A surface Mo atom (bonded to 2 O and 10 Mo, and to Mo of the adsorbate; 1.2 Å below the adsorbate-free surface's top heavy atom) beside the adsorbed product of the step MoO2Cl2 → MoO2Cl* + Cl* on Mo(110), with half a layer of O in threefold hollows (2×1) (coverage 0.89 per nm²) was studied in r2SCAN on r2SCAN+rVV10 geometries (remark: the product may have lower forms), where its Bader charge of Mo (ground state) equals 0.46 e and its Bader charge of Mo (with the core hole, counting its charge) equals -0.01 e. one H atom on suspended single-layer 1H-MoS2 with one upper-face S replaced by O (where it settles when brought in from above) was studied in rev-vdW-DF2 on r2SCAN+rVV10 geometries, where its net spin moment equals 1 μB. Pd migration by the interstitial mechanism in Ti in P63/mmc was studied in r²SCAN, where its magnetic moment of Pd (at the transition state) equals 0 μB, its relaxation volume (at the transition state) equals 19.5 Å³ and its shortest Pd-Ti distance (at the transition state) equals 2.36 Å. The band of the antisymmetric C-H stretch of CH2 bonded to C and Zn (mixed with the antisymmetric C-H stretch of CH3 bonded to C; one mode per cell) at the reacting site after the step Hf-O-H* + ZnEt2 → Hf-O-ZnEt* + C2H6 (earlier: HfCl4 binds at O-H and loses Cl as HCl, then H2O replaces the grafted group's Cl with OH, releasing HCl (three times)) on OH-terminated α-cristobalite SiO2(101) with 4.9 single Si-OH groups per nm² (1.6 nm² per periodic cell) was studied in rev-vdW-DF2 (remark: not checked against measurements; the product may have lower forms), where its infrared intensity (per cell, field normal to the surface) equals 4.8 km/mol. Within PBEsol on r2SCAN geometries, vacancy-mediated migration of Sn in ScAl in Pm-3m (solute Sn substituted for Sc plus an Sc vacancy as the starting pair, whose minimum-energy configuration has Sn on the Al site, rich conditions bounded by the pure elements or by vacancies forming spontaneously, ignoring competing phases) (remark: the same calculation in r2SCAN missed its lab check; the whole cell distorts, so it may depend on the cell's size; may not be converged with the cell's size; an upper bound; diffusion in real samples may be far faster) is found to have an activation energy of diffusion with equilibrium vacancies (Sc-rich) of 2.28 eV and an activation energy of diffusion with equilibrium vacancies (Al-rich) of 1.35 eV. Within PBEsol ΔSCF on r2SCAN+rVV10 geometries, an In atom (bonded to O of the surface) of adsorbed InCp (with a ligand detached from its metal) on clean amorphous InGaZnO4 (areal coverage of 0.86 per square nanometer) (remark: not checked against measurements; one small patch, and a learned potential made the glass; partly dissociated, with a bond stretched by over 18%) is found to have a core-level In 3d5/2 binding-energy shift (relative to In bonded to 5 C in gaseous InCp) of 0.25 eV. Within ωB97X-D3(BJ), the gas-phase oxidative-addition TS for RhCl(CO) + PH3 → RhH(PH2)Cl(CO) (triplet PES) is found to have a P-H distance (breaking bond) of 2.13 Å, a P-H Mayer bond order (breaking bond) of 0.19, a Rh-P distance (forming bond) of 2.19 Å, a Rh-P Mayer bond order (forming bond) of 1.15, a Rh-H distance (forming bond) of 1.57 Å and a Rh-H Mayer bond order (forming bond) of 0.73. Within optB88-vdW//rev-vdW-DF2, the reaction Co(tmeda)Cl2* → Co(CH3N(CH2)CH2CH2N(CH3)CH3)Cl2* + H* on Co/Si-terminated CoSi(100) precovered with 10.2 H per nm² (1.56 nm² cell, tmeda: tetramethylethylenediamine) (remark: the same calculation in rev-vdW-DF2 missed its lab check on clean surfaces' barriers; the clean surface was searched harder than the layer; it binds differently on the clean surface) is found to have an energy of the transition state less that on the clean surface, both relative to the gas of 2.88 eV. O on C's site next to Si on C's site in 4H-SiC in P63mc (in its lowest form at each charge) was studied in HSE (remark: not checked against measurements), where its change in formation energy at a hydrostatic volume change of -1.5% (charge 0) equals 368 meV, its change in formation energy at a hydrostatic volume change of +1.5% (charge 0) equals -363 meV, its change in formation energy at -2% biaxial strain in the (001) plane (charge 0) equals 743 meV, its change in formation energy at +2% biaxial strain in the (001) plane (charge 0) equals -798 meV, its change in formation energy at -1% strain under uniaxial stress along [100] in the most favourable orientation (charge 0) equals -14 meV and its change in formation energy at +1% strain under uniaxial stress along [100] in the most favourable orientation (charge 0) equals -246 meV. Within r²SCAN, rutile-phase GeO2 (space group P42/mnm) with 4.17% of the Ge atoms replaced by Nb (1.5×10²¹ cm⁻³) (regularly spaced neutral dopants, constrained to the pristine r2SCAN cell, no SO coupling) (remark: not checked against measurements) is found to have a mean energy of the lowest majority-spin Nb d level in the conduction band (above the valence band edge) of 3.85 eV, a bottom of the lowest majority-spin Nb d level in the conduction band (above the valence band edge) of 3.79 eV, a top of the lowest majority-spin Nb d level in the conduction band (above the valence band edge) of 3.93 eV, a filling of the lowest majority-spin Nb d level in the conduction band of 0.0 % and a share on Nb of the lowest majority-spin Nb d level in the conduction band of 68 %. the gas-phase protolysis Al(CH3)F2 + HF → AlF3 + CH4 was studied in transition-state theory with Eckart tunneling on r2SCAN-D4//ωB97X-D3(BJ) (remark: the same calculation in ωB97M-V missed its lab check on rates; overstated, as the saddle lies below the reactants), where its log10 of the rate constant in cm³ molecule⁻¹ s⁻¹ (100 °C, high-pressure limit) equals -9.3, its log10 of the rate constant in cm³ molecule⁻¹ s⁻¹ (200 °C, high-pressure limit) equals -9.5, its log10 of the rate constant in cm³ molecule⁻¹ s⁻¹ (300 °C, high-pressure limit) equals -9.9 and its log10 of the rate constant in cm³ molecule⁻¹ s⁻¹ (400 °C, high-pressure limit) equals -10.3. The complex formed by B substituting for Ga and H at an interstitial site in zinc-blende gallium arsenide (charge +1, Cs symmetry, local vibrational mode: the 3rd highest of 6) was studied in r²SCAN (remark: the structure may be metastable in r2SCAN), where its share of the mode's kinetic energy (on the defect's B) equals 0.94, its share of the mode's kinetic energy (on an As 1.54 Å from the defect's H) equals 0.04 and its angle of the motion from a ⟨111⟩ direction (for the defect's B) equals 6 degrees. Within HSE06 on r2SCAN geometries, the nearest metal to an H on metal at interstitial H (charge -1) in amorphous In-Zn oxide (In:Zn = 1:1) (remark: such values missed their lab check; a learned potential made the glass; some sites may ionize in a larger cell; some sites include a lasting rearrangement of the glass; most sites probably have a lower form) is found to have a size of the quadrupole coupling C_Q of ⁶⁷Zn (mean over 18 sites where that is Zn) of 17.3 MHz, a size of the quadrupole coupling C_Q of ⁶⁷Zn (lowest of 18 sites where that is Zn) of 8.8 MHz, a size of the quadrupole coupling C_Q of ⁶⁷Zn (highest of 18 sites where that is Zn) of 35.3 MHz, a scatter (1σ) of the size of the quadrupole coupling C_Q of ⁶⁷Zn (over 18 sites where that is Zn) of 6.3 MHz, a size of the quadrupole coupling C_Q of ⁶⁷Zn (mean over the 14 sites where it's bonded to 3 O and 1 H) of 17.7 MHz and a size of the quadrupole coupling C_Q of ⁶⁷Zn (mean over the 4 sites where it's bonded to 4 O and 1 H) of 15.6 MHz. Within r2SCAN ΔSCF on r2SCAN+rVV10 geometries, a surface Ti atom (bonded to 5 N, and to O of the adsorbate; 0.3 Å above the adsorbate-free surface's top heavy atom) beside intact adsorbed MoOCl4 on clean TiN(100) slab (areal coverage of 0.86 per square nanometer) (remark: its lab check passed, but had no case like this; partly dissociated, with a bond stretched by over 18%; may be in another magnetic state; may include a change of magnetic state) is found to have a core-level Ti 2p3/2 binding-energy shift (relative to the substrate's own line) of -0.08 eV and a final-state (screening) part of the Ti 2p3/2 shift (relative to the substrate's own line) of -0.38 eV. Within ωB97M(2) with measured sublimation enthalpies and rev-vdW-DF2's formation energy of the solid, the reaction Mo((CH3)3CN)2(N(CH3)2)2(g) + 2 SiH2Cl2(g) → MoSi2(s) + 2 CH3C(CH2)CH3(g) + 2 CH3NCH2(g) + 2 H2(g) + N2(g) + 4 HCl(g) (remark: the same calculation in ωB97M-V missed its lab check) is found to have a reaction enthalpy at 298 K of 3.94 eV. Within HSE, H interstitial in the interfacial region of Al2O3 on In-terminated (001) InP (4.4 Å into the amorphous Al2O3 from interface 1, the upper cation-terminated (001) face of InP against Al2O3, bonded to 1 O at charge +1, bonded to 2 Al at charge -1) (remark: one site in one model; a metastable level; this method missed its lab check) is found to have a transition level above valence band of InP (0/-1) of 0.60 eV, a transition level below conduction band of InP (0/-1) of 0.72 eV, a transition level above valence band of amorphous Al2O3 (0/-1) of 2.12 eV and a transition level below conduction band of amorphous Al2O3 (0/-1) of 3.32 eV. Pb substituting for Zr in monoclinic zirconia in P21/c (overall spin moment 1 μB when the defect charge is -1, 0 μB when it is -2) was studied in HISS + one-dimensional multiphonon theory with HSE06 coupling (remark: one charge is never the lowest (negative U); such values missed their lab check badly, and real capture can be far faster), where its direct multiphonon capture cross-section at 300 K (electron capture at charge -1) equals 4.4e-21 cm². chlorine interstitial defect in amorphous In-Ga-Zn oxide of metal composition In:Ga:Zn = 3:1:1 (at a site where it relaxes in charge state -1 to a chloride ion with Cl–In bond lengths of 2.52, 2.56 and 2.71 Å, Fermi level at the CBM, relative to ½Cl2) was studied in r²SCAN (remark: a learned potential made the glass; not checked against measurements; one site in one model; includes a lasting rearrangement of the glass), where its formation energy (charge -1) equals -0.54 eV. Within HSE06-D3(BJ)//r2SCAN+rVV10, the reaction Si2H5* → SiH(SiH3)* + H* (decomposition of an adsorbed fragment; the group's H moves to a surface Ge atom that is bonded to its site, and its Si atom bonds to a surface Ge atom that is bonded to its site) at neighbouring atoms of two dimers in one row (Ge-Si2H5 and Ge-H) on otherwise clean Ge(001)-(2×1) surface (in-plane supercell area 2.56 nm²) (remark: r2SCAN+rVV10 missed its lab check on barriers; a state with two lone dangling bonds may have a lower, spin-polarized form) is found to have an activation barrier (from the start of the path) of 0.70 eV and a reverse barrier of 0.51 eV. Within harmonic transition-state theory on r2SCAN+rVV10//rev-vdW-DF2, H2O2(ads) → OOH(ads) + H(ads) on Rh(111) at a CO precoverage of 9.9 nm⁻² (slab cell with a surface area of 1.01 nm²) (remark: the same calculation in rev-vdW-DF2 missed its lab check on clean surfaces' barriers; the slab's lower magnetic state isn't used) is found to have a log10 of the forward rate constant in s⁻¹ (200 °C) of 3.6, a log10 of the forward rate constant in s⁻¹ (300 °C) of 5.2, a log10 of the forward rate constant in s⁻¹ (400 °C) of 6.3 and a log10 of the reaction probability per collision from the gas (300 °C, if the layer doesn't block it) of -3.7. Within HSE06 on r2SCAN geometries, an O atom (bonded to 1 Ga and 2 Zn; 2.58 Å from the defect) at interstitial H (charge -1; as H on metal; nearest metals Zn at 1.6 Å, Zn at 2.0 Å, Zn at 3.2 Å, Ga at 3.2 Å and Zn at 3.5 Å) in a-GaZnO (Ga:Zn = 1:1) (remark: such values missed their lab check; a learned potential made the glass; usually not the lowest form at this charge) is found to have a quadrupole coupling C_Q of ¹⁷O of 5.07 MHz. an adsorbed Mo monomer on a pseudomorphic Ti double layer on Ta(110) was studied in transition-state theory on PBEsol (remark: not checked against measurements; the program warned about an electronic state; the added element's arrangement is assumed), where its rate per path of hopping in the easiest direction (25 °C) equals 26000 s⁻¹, its rate per path of hopping in the easiest direction (100 °C) equals 1.2e+06 s⁻¹, its rate per path of hopping in the easiest direction (250 °C) equals 8.8e+07 s⁻¹ and its rate per path of hopping in the easiest direction (400 °C) equals 9.7e+08 s⁻¹. The reaction Mg-O + NH3 → Mg-NH2 + H-O of one molecule with one Mg-O bond in amorphous CaMgSi2O6 (at one 1.99 Å bond picked as typical, with the attacked Mg bonded to 5 O, and the leaving O to 1 Si, 1 Mg and 1 Ca at angles of 101° and 114° to the bond, with the molecule beside it, before it reacts) was studied in r2SCAN+rVV10 (remark: a learned potential made the glass; other bonds change too), where its distance from the attacked Mg to the leaving O equals 2.01 Å, its distance from the attacked Mg to the molecule's N equals 3.30 Å, its distance from the molecule's N to the transferred H equals 1.02 Å and its distance from the leaving O to the transferred H equals 2.75 Å. Pbcn-phase HfO2 with La substituting 6.25% of the cations, compensated by O vacancies at 1.56% of O sites (ε_xx = ε_yy = -1% referred to the polar phase's (001) plane, this phase's own lowest-energy orientation, one SQS realization, Hf30La2O63) was studied in r2SCAN+rVV10, where its volume per cation site equals 36.57 Å³ and its mean in-plane stress (positive if tensile) equals 0.6 GPa. Within HSE06 ΔSCF on r2SCAN+rVV10 geometries, a surface Ga atom (bonded to 5 O; 1.8 Å below the adsorbate-free surface's top heavy atom) beside reacted SiH2Cl2 (split into SiH2 (on O) and 2 × Cl (on Ga)) on clean (010) surface of β-Ga2O3 (areal coverage of 0.73 per square nanometer) (remark: its lab check passed, but had no case like this; the surface is metastable, as it has a lower form; other products may be lower) is found to have a core-level Ga 2p3/2 binding-energy shift (relative to the substrate's own line) of 0.74 eV. Sc on Hf's site near the interface of monoclinic HfO2(001) on amorphous SiO2 (interface 2, 1.1 Å deep in monoclinic HfO2, 7 bonds to O) was studied in TASK (remark: one site in one model; shallow levels aren't counted), where its stable charge with the Fermi level at the VBM of monoclinic HfO2 equals 1 e and its stable charge with the Fermi level at the CBM of monoclinic HfO2 equals -1 e. Within r2SCAN-D4/SMD//B3LYP-D4, neutral In–N bond hydrolysis in InCl2(H2O)–NHIn(OH)2(H2O) (InN cluster model) in water (hydrolysis in pure water, 3 additional explicit water molecules) (remark: this method missed its lab check; the change with temperature is unreliable; the metal has fewer neighbors than in many solids, so may react far more easily than its film; the metal may hold too few waters; ωB97M-V's barriers on metals are below measured ones; forms with a further bridge, which can be much lower, were left out) is found to have a log10 of the Eyring rate per bond in s⁻¹ (80 °C, in pure water) of 4.2 and a log10 of the Eyring rate per bond in s⁻¹ (160 °C, in pure water) of 6.1. Al–N bond cleavage in Al(OH)2(H2O)-NH2 (a cluster model of AlN) by H3PO4 in aqueous solution (3 extra explicit H2O, [etchant] = 1 M, incoming ligand coordinates to the metal first) was studied in ωB97M-V/SMD//B3LYP-D4 (remark: this method missed its lab check; includes the metal's uptake of water; the metal may hold too few waters), where its Gibbs energy of the reactant complex relative to the separated reactants (25 °C) equals -13.2 kJ/mol, its Gibbs energy of the first transition state relative to the separated reactants (Al-O forms, 25 °C) equals 16.4 kJ/mol, its Gibbs energy of the intermediate relative to the separated reactants (with the bond whole and a new group other than water on the metal, 25 °C) equals -42.8 kJ/mol, its Gibbs energy of the second transition state relative to the separated reactants (Al-N breaks and H transfer, 25 °C) equals 0.6 kJ/mol and its Gibbs energy of the product complex relative to the separated reactants (25 °C) equals -39.9 kJ/mol. Within r2SCAN-D4//ωB97X-D3(BJ), the ligand redistribution SnH2Cl2(g) + AlH3(g) → SnH3Cl(g) + AlH2Cl(g) (remark: not checked against measurements) is found to have a reaction enthalpy at 298 K of -81.4 kJ/mol. Within HISS, B substituting for Be in wurtzite beryllium oxide (overall spin moment 0 μB when the defect charge is +1, 1 μB when it is 0) (remark: one charge is never the lowest (negative U)) is found to have a mass-weighted displacement ΔQ between the charge states (+1/0) of 2.81 amu^½ Å and a largest displacement of an atom between the charge states (+1/0) of 0.68 Å. The complex formed by F substituting for O and H at an interstitial site in B4 zinc oxide (overall spin moment 1 μB when the defect charge is +1, 0 μB when it is 0) was studied in HSE (remark: one charge is never the lowest (negative U); the pair isn't bound at some charges; one vibration describes it poorly; such values missed their lab check), where its Huang Rhys factor (charge +1, from the geometry of charge 0) equals 39, its effective phonon energy (charge +1, along the +1/0 configuration coordinate) equals 24 meV, its Huang Rhys factor (charge 0, from the geometry of charge +1) equals 45 and its effective phonon energy (charge 0, along the +1/0 configuration coordinate) equals 24 meV. An O atom (bonded to 2 In and 2 Ga; 2.78 Å from the defect) at interstitial H (charge -1; as H on metal; nearest metals Ga at 1.8 Å, In at 2.0 Å, In at 2.7 Å, Ga at 3.2 Å and In at 3.4 Å) in a-InGaO (In:Ga = 1:2) was studied in r²SCAN (remark: not checked against measurements; a learned potential made the glass; usually not the lowest form at this charge; without the cell's charged background, about 0.2 eV higher per unit of positive charge; with the core hole its sign may differ), where its initial-state O 1s binding-energy shift (relative to its element's mean in the defect-free film) equals 0.67 eV and its initial-state O 1s binding-energy shift (relative to the same atom without the defect) equals 0.03 eV.